Calculated properties

## FeLi2Ni3O8 [R-3m], +3% uniaxial strain along [0001]
GGA-PBE results
remark: doubtful
total energy per atom referenced to zero strain: 5.614 meV atom⁻¹
uniaxial normal stress (compression negative): 6.345 GPa